Crystal & Symmetry & Method & Shear modulus G [GPa] & Young's modulus [GPa] & Poisson's ratio ν & Crystallographic density D$_{x}$ [g/cm^3] & Bulk modulus B [GPa] & Universal elastic anisotropy index \\
\hline
Ag2BiZnF8 & P2/m & r2SCAN & 16.3 & 42.4 & 0.30 & 6.30 & 17.3 & 6.7 \\